Calculated properties

La<sub>3</sub>Cu<sub>2</sub>Sn<sub>4</sub> (#12), (100)-plane biaxial strain: +1% by HSE06 hybrid DFT → calculated VBM–CBM gap 0.00 eV
ZrSnS<sub>4</sub> (#115), uniaxially strained by -1% along [001] by DFT (PBEsol) → calculated VBM–CBM gap 0.87 eV